{"formula": "zinc-blende gallium monoarsenide", "sg": "F-43m", "case": "hydrogen interstitial adjacent to a nitrogen dopant on an arsenic site, charge 0, C3v symmetry, local vibrational mode: the 2nd highest of 4, a bend or wag of H across its bond to N, 2-fold degenerate", "xc": "r2SCAN", "share of the mode's kinetic energy (on the defect's H)": 0.95, "share of the mode's kinetic energy (on the defect's N)": 0.05}
{"formula": "wurtzite zinc monoxide", "case": "tin dopant on a zinc site adjacent to a silicon dopant on a zinc site, charge +2, Cs symmetry, local vibrational mode: the 4th highest of 6, mostly of atoms other than the defect's Si", "xc": "r2SCAN", "share of the mode's kinetic energy (on an O 1.67 Å from the defect's Si)": 0.39, "share of the mode's kinetic energy (on an O 1.66 Å from the defect's Si, the higher in share of 2 such)": 0.24, "share of the mode's kinetic energy (on an O 1.66 Å from the defect's Si, the lower in share of 2 such)": 0.21, "share of the mode's kinetic energy (on the defect's Si)": 0.08, "share of the mode's kinetic energy (on an O 1.62 Å from the defect's Si)": 0.07}
{"formula": "4H-SiC", "sg": "P63mc", "case": "Mg on Si's site next to interstitial O, 4H polytype, charge +1, Cs symmetry, local vibrational mode: the only one, mainly a stretch of C-O", "xc": "r2SCAN", "share of the mode's kinetic energy (on a C 1.33 Å from the defect's O)": 0.57, "share of the mode's kinetic energy (on the defect's O)": 0.40, "angle of the motion from the c axis (for the defect's O) [degrees]": 35}
{"formula": "wurtzite gallium mononitride", "sg": "P63mc", "case": "lithium dopant on a gallium site adjacent to an iron dopant on a gallium site, charge -2, Cs symmetry, local vibrational mode: the 8th highest of 9, in a phonon gap", "xc": "r2SCAN", "share of the mode's kinetic energy (on the defect's Li)": 0.35, "share of the mode's kinetic energy (on an N 2.05 Å from the defect's Li)": 0.19, "share of the mode's kinetic energy (on an N 2.02 Å from the defect's Li, the higher in share of 2 such)": 0.08, "share of the mode's kinetic energy (on a nearby Fe)": 0.05, "share of the mode's kinetic energy (on an N 2.02 Å from the defect's Li, the lower in share of 2 such)": 0.04, "angle of the motion from the c axis (for the defect's Li) [degrees]": 88}
{"formula": "wurtzite aluminium nitride", "case": "silicon dopant on an aluminum site adjacent to a calcium dopant on an aluminum site, charge +1, C1 symmetry, local vibrational mode: the only one, mainly a stretch of N-Si", "xc": "r2SCAN", "remark": "may lie within the host's longitudinal optical band", "share of the mode's kinetic energy (on an N 1.71 Å from the defect's Si)": 0.62, "share of the mode's kinetic energy (on the defect's Si)": 0.18}
{"formula": "hexagonal lanthanum sesquioxide", "sg": "P-3m1", "case": "silicon dopant on a lanthanum site adjacent to a nitrogen dopant on an oxygen site, charge 0, at a 4-fold site of O, C1 but nearly Cs symmetry, local vibrational mode: the 5th highest of 5", "xc": "r2SCAN", "remark": "may lie within the host's longitudinal optical band", "share of the mode's kinetic energy (on an O 1.70 Å from the defect's Si)": 0.39, "share of the mode's kinetic energy (on the defect's N)": 0.12, "share of the mode's kinetic energy (on the defect's Si)": 0.09, "share of the mode's kinetic energy (on an O 1.68 Å from the defect's Si, the higher in share of 2 such)": 0.08, "share of the mode's kinetic energy (on an O 1.68 Å from the defect's Si, the lower in share of 2 such)": 0.07}
{"formula": "zinc-blende aluminium arsenide", "sg": "F-43m", "case": "hydrogen interstitial adjacent to a carbon dopant on an arsenic site, charge -2, C2v symmetry, local vibrational mode: the 13th highest of 14, mostly of atoms other than the defect's H and C, in a phonon gap", "xc": "r2SCAN", "share of the mode's kinetic energy (on an Al 1.79 Å from the defect's H, the lower in share of 2 such)": 0.03}
{"formula": "cubic yttrium sesquioxide", "sg": "Ia-3", "case": "silicon dopant on an yttrium site adjacent to a nitrogen dopant on an oxygen site, charge +2, C1 symmetry, local vibrational mode: the 3rd highest of 5, mainly a stretch of O-Si", "xc": "r2SCAN", "share of the mode's kinetic energy (on an O 1.68 Å from the defect's Si, the higher in share of 2 such)": 0.60, "share of the mode's kinetic energy (on the defect's Si)": 0.32, "share of the mode's kinetic energy (on an O 1.68 Å from the defect's Si, the lower in share of 2 such)": 0.02, "angle of the motion from a ⟨111⟩ direction (for the defect's Si) [degrees]": 15}
{"formula": "diamond-cubic Ge", "sg": "Fd-3m", "case": "O on Ge's site, at the measured lattice, charge -1, C2v symmetry, local vibrational mode: the 2nd highest of 2", "xc": "r2SCAN", "share of the mode's kinetic energy (on the defect's O)": 0.35, "share of the mode's kinetic energy (on a Ge 1.83 Å from the defect's O, the higher in share of 2 such)": 0.30, "share of the mode's kinetic energy (on a Ge 1.83 Å from the defect's O, the lower in share of 2 such)": 0.30, "angle of the motion from a ⟨100⟩ direction (for the defect's O) [degrees]": 2}
{"formula": "hafnium(IV) oxide", "sg": "Pca21", "case": "zirconium dopant on a hafnium site adjacent to a carbon dopant on an oxygen site, charge -2, at a 4-fold site of O, C1 symmetry, local vibrational mode: the only one", "xc": "r2SCAN", "share of the mode's kinetic energy (on the defect's C)": 0.81}
{"formula": "monoclinic zirconium(IV) oxide", "case": "silicon dopant on a zirconium site adjacent to a hafnium dopant on a zirconium site, charge 0, C1 symmetry, local vibrational mode: the 3rd highest of 3", "xc": "r2SCAN", "remark": "the structure may be metastable in r2SCAN; may lie within the host's longitudinal optical band", "share of the mode's kinetic energy (on the defect's Si)": 0.35, "share of the mode's kinetic energy (on an O 1.66 Å from the defect's Si)": 0.22, "share of the mode's kinetic energy (on an O 1.67 Å from the defect's Si)": 0.19, "share of the mode's kinetic energy (on an O 1.71 Å from the defect's Si)": 0.13}
{"formula": "ZB indium monophosphide", "case": "phosphorus-on-indium antisite adjacent to a cadmium dopant on an indium site, charge +1, Cs symmetry, local vibrational mode: the 5th highest of 9 found about its light atoms, mostly of atoms other than the defect's P, in a phonon gap", "xc": "r2SCAN", "remark": "further local modes may be missing", "share of the mode's kinetic energy (on a P 2.27 Å from the defect's P, the highest in share of 3 such)": 0.27, "share of the mode's kinetic energy (on a P 2.27 Å from the defect's P, the 2nd highest in share of 3 such)": 0.25, "share of the mode's kinetic energy (on a P 2.27 Å from the defect's P, the 3rd highest in share of 3 such)": 0.23, "share of the mode's kinetic energy (on a P 2.23 Å from the defect's P)": 0.15}
{"formula": "alpha-aluminum(III) oxide", "case": "carbon dopant on an oxygen site adjacent to a carbon dopant on an oxygen site, charge +1, C1 symmetry, local vibrational mode: the only one, mainly a stretch of C-C", "xc": "r2SCAN", "share of the mode's kinetic energy (on the other of the defect's two C)": 0.51, "share of the mode's kinetic energy (on one of the defect's two C)": 0.49, "angle of the motion from the c axis (for the other of the defect's two C) [degrees]": 41}
{"formula": "ordered Hf0.5Zr0.5O2", "sg": "Pc", "case": "hydrogen interstitial adjacent to a titanium dopant on a hafnium site, polar orthorhombic phase, Hf and Zr in alternate (001) planes, charge -3, C1 symmetry, local vibrational mode: the 3rd highest of 3", "xc": "r2SCAN", "share of the mode's kinetic energy (on the defect's H)": 0.90, "share of the mode's kinetic energy (on an O 2.18 Å from the defect's H)": 0.04, "share of the mode's kinetic energy (on an O 2.30 Å from the defect's H)": 0.02}
{"formula": "CuAu-type In0.5Ga0.5As", "case": "silicon dopant on an indium site adjacent to a beryllium dopant on a gallium site, In and Ga in alternate (001) planes (the real alloy is mostly random), charge 0, C1 symmetry, local vibrational mode: the 5th highest of 6", "xc": "r2SCAN", "share of the mode's kinetic energy (on the defect's Si)": 0.81, "share of the mode's kinetic energy (on an As 2.42 Å from the defect's Si, the higher in share of 2 such)": 0.07, "share of the mode's kinetic energy (on an As 2.43 Å from the defect's Si)": 0.06, "share of the mode's kinetic energy (on an As 2.42 Å from the defect's Si, the lower in share of 2 such)": 0.02, "angle of the motion from the c axis (for the defect's Si) [degrees]": 69}
{"formula": "zinc-blende gallium monophosphide", "case": "silicon dopant on a gallium site adjacent to a nitrogen dopant on a phosphorus site, charge -1, Cs symmetry, local vibrational mode: the 4th highest of 8, in a phonon gap", "xc": "r2SCAN", "share of the mode's kinetic energy (on a P 2.43 Å from the defect's Si, the higher in share of 2 such)": 0.23, "share of the mode's kinetic energy (on a P 2.43 Å from the defect's Si, the lower in share of 2 such)": 0.19, "share of the mode's kinetic energy (on the defect's Si)": 0.18, "share of the mode's kinetic energy (on a nearby P, the higher in share of 2 such)": 0.05, "share of the mode's kinetic energy (on a nearby P, the lower in share of 2 such)": 0.03}